Q: What does r2SCAN meta-GGA give for a fluorine substitutional on oxygen adjacent to a calcium substitutional on zirconium in monoclinic zirconium(IV) oxide (P2_1/c) (charge state -1, at the O site coordinated by 3 Zr at 2.05–2.16 Å) (remark: such values missed their lab check)?
A: The initial-state O 1s BE shift vs. pristine bulk (one atom, 2.2 Å from defect center) is -0.42 eV, the oxygen 1s initial-state core-level shift (CLS) in binding energy with respect to the pristine crystal, for the one atom with the lower value among 2 inequivalent types 2.4 Å from the center of the defect is -0.65 eV, the initial-state O 1s core-level binding energy shift relative to the pristine crystal for an atom 2.4 Å from the defect center (higher value of 2 inequivalent site types at that distance) is -0.57 eV, the initial-state O 1s BE shift vs. pristine bulk (one atom, 2.7 Å from defect center) is -0.62 eV, the initial-state O 1s BE shift vs. pristine bulk (one atom, 2.9 Å from defect center) is -0.55 eV and the initial-state O 1s BE shift vs. pristine bulk (one atom, 3.1 Å from defect center) is -0.08 eV.

Task: estimate the HSE06 hybrid DFT result for an added F atom (bonded to 1 Si at 1.60 Å; 0.5 Å into the amorphous SiO2 from the interface) at a Si dangling bond (backed by three Si, a centre of the Pb family) with added F (charge 0; 0.1 Å into the Si from the interface) in a stack of SiO2/Si(110) interface (remark: one small model of the interface).
Answer: fluorine partial atomic charge (IAO scheme, ground state) -0.53 e

Q: What does r2SCAN meta-GGA give for an O atom (bonded to 1 In and 2 Ga; 3.94 Å from the defect) at an O vacancy (charge +2; the missing O was bonded to 1 In and 2 Ga; nearest metals In at 2.4 Å, Ga at 2.5 Å, Ga at 2.6 Å, Ga at 2.8 Å and Ga at 3.2 Å) in amorphous ternary oxide containing indium and gallium in a mole ratio of 1 to 2 (remark: not checked against measurements; a learned potential made the glass; includes a lasting rearrangement of the glass; without the cell's charged background, about 0.2 eV higher per unit of positive charge; with the core hole its sign may differ)?
A: The initial-state contribution to the O 1s binding energy shift from the average over O atoms in the defect-free film is 0.18 eV and the change in the atom's initial-state O 1s binding energy on introducing the defect is 0.29 eV.

Q: What does r2SCAN+rVV10 give for the reaction Ga-O-H* + ZrCl4 → Ga-O-ZrCl3* + HCl (next cycle's ligand exchange; following O-H* + GaMe3 → O-GaMe2* + CH4 and then O-GaMe2* + H2O → O-GaMe(OH)* + CH4 and then O-GaMe(OH)* + H2O → O-Ga(OH)2* + CH4; the grafted Ga is bonded to one O and one OH of the surface) on α-cristobalite SiO2(101) with a single-silanol density of 4.9 nm⁻² (1.63 nm² supercell) (remark: the starting surface has a lower form)?
A: The highest occupied level of the slab relative to the vacuum level after the reaction and removal of any gaseous product is -7.99 eV, the slab LUMO energy relative to vacuum after the reaction step (any gaseous product removed) is -3.05 eV and the reaction-induced change in the cell's outward surface dipole, with any gaseous byproduct removed, relative to the surface before the step is -0.80 e Å.

Q: What does r2SCAN on HSE06 geometries give for an iron substitutional on silicon in zincblende SiGe (an ordered alloy, charge 0, spin 2, about C3v symmetry, nucleus: Si with 4 Ge at 2.40 to 2.42 Å, 3.92 Å from the atom with the most spin, mean of 3 alike) (remark: a mean over unlike nuclei or directions)?
A: The spin-up minus spin-down electron count in the atom's Voronoi cell is 0.015 electrons.

Task: estimate the PBEsol on HSE06 geometries result for C on N's site next to N on O's site in Si2N2O (Cmc21) (charge +1, spin 1/2, about C1 symmetry, nucleus: Si with 1 O at 1.61 Å, 2 N at 1.72 to 1.73 Å and 1 C at 1.89 Å, 2.93 Å from the atom with the most spin).
Answer: spin-up minus spin-down electron count in the atom's Voronoi cell 0.032 electrons

Task: estimate the harmonic transition-state theory on RPBE//rev-vdW-DF2 result for the elementary step SiH3Cl* → SiH2Cl* + H* on CoSi2(111) (Si termination) with PF3 pre-adsorbed at 1.8 per nm² (surface cell area 1.12 nm²) (remark: any barrier to entering the layer is left out; the saddle is mainly another motion than the bond's breaking; DFT didn't follow the whole path).
Answer: common logarithm of the reaction probability per surface collision from the gas phase at 300 °C, layer blocking not included -9.2

Q: What does a collision-limit estimate on CCSD(T)//PBE0-D3(BJ) give for the gas-phase reaction Sn(allyl)2 → Sn(allyl) + allyl (remark: not checked against measurements; the program warned about an electronic state)?
A: The maximum possible log10 k∞ at 200 °C, k∞ in s⁻¹ is -1.1.